Formula, Symmetry, System, Method, Remark, Highest-frequency Γ mode without LO–TO splitting [1/cm]
cubic rhenium trioxide, "Pm-3m, #221", +1% uniaxial strain along [001], MACE-MPA-0 (machine-learned potential), without LO-TO splitting, 694
LaScAl2O6, P-3m1, -, SevenNet-0 (machine-learned potential), without LO-TO splitting, 829